Q: What does DFT (r2SCAN) give for V$_{7}$Cr (I4/mmm)?
A: The wavenumber of the lowest-lying optical phonon at the Brillouin zone centre (negative if imaginary) is 148.2 1/cm.

Q: What does DFT (r2SCAN) give for nickel trialuminide (C2/m) (+1% [100] uniaxial strain)?
A: The wavenumber of the lowest-lying optical phonon at the Brillouin zone centre (negative if imaginary) is 102.8 1/cm.

Q: What does HISS give for Ta2MoN3 (R32) (-1% uniaxial strain along [0001])?
A: The wavenumber of the lowest-lying optical phonon at the Brillouin zone centre (negative if imaginary) is 188.9 1/cm.

Task: estimate the AM05 result for Zr2Si (I4/mcm) (+1.6% biaxial strain in the (001) plane).
Answer: wavenumber of the lowest-lying optical phonon at the Brillouin zone centre (negative if imaginary) 146.2 1/cm

Q: What does HSE06+D3 give for ZrSSe (P21/m)?
A: The wavenumber of the lowest-lying optical phonon at the Brillouin zone centre (negative if imaginary) is 66.21 1/cm.

Task: estimate the PET-OMAD-S (machine-learned potential) result for Cs$_{2}$PdS$_{2}$ (Immm).
Answer: wavenumber of the lowest-lying optical phonon at the Brillouin zone centre (negative if imaginary) 52.58 1/cm

Task: estimate the PET-OMat-S (machine-learned potential) result for SrCdSn$_{2}$P$_{4}$ (I-4).
Answer: wavenumber of the lowest-lying optical phonon at the Brillouin zone centre (negative if imaginary) 44.92 1/cm

Task: estimate the DFT-PBEsol result for MgCd3OTe3 (Pm).
Answer: wavenumber of the lowest-lying optical phonon at the Brillouin zone centre (negative if imaginary) -40.25 1/cm

Q: What does DFT-PBEsol give for Sn$_{2}$Si$_{2}$CGe$_{3}$ (Amm2) (-3% [001] uniaxial strain)?
A: The wavenumber of the lowest-lying optical phonon at the Brillouin zone centre (negative if imaginary) is 42.77 1/cm.

Task: estimate the DFT-PBEsol result for Ag$_{2}$ScInS$_{4}$ (I-4) ([001]–[100] shear strain: +1.2%).
Answer: wavenumber of the lowest-lying optical phonon at the Brillouin zone centre (negative if imaginary) 31.07 1/cm, ε$_{∞}$ (isotropic average) 7.163 and polarization-averaged long-wavelength refractive index 2.676

Q: What does DFT-PBEsol give for ordered AlAs$_{0.2}$Sb$_{0.8}$ (I-4m2)?
A: The wavenumber of the lowest-lying optical phonon at the Brillouin zone centre (negative if imaginary) is 51.22 1/cm, the κ$_{l}$,avg (300 K) is 25.85 W/mK, the lattice thermal conductivity κ$_{⊥}$ (normal to c) at 300 K is 29.31 W/mK and the κ$_{l}$,avg (300 K, no isotope scattering) is 26.26 W/mK.

Q: What does DFT (r2SCAN) give for ordered NaIn$_{0.5}$Ga$_{0.5}$Se$_{2}$ (I-4)?
A: The wavenumber of the lowest-lying optical phonon at the Brillouin zone centre (negative if imaginary) is 54.49 1/cm.